First-principles data

With r2SCAN, we obtain for oxygen vacancy with incorporated fluorine near the interface between amorphous La2O3 and the amorphous SiO2 beneath it (1.8 Å from interface 1 on the amorphous La2O3 side) (remark: one site in one model; shallow levels aren't counted; includes a wider rearrangement of the stack) a stable charge state at the a-La2O3 VBM of 3 e and an equilibrium charge state at E_F = E_C in a-La2O3 of -1 e.